First-principles data

crystal; symmetry; functional; volume per atom [Å3/atom]
HfZr3Ir4As4; P-43m; AM05; 18.7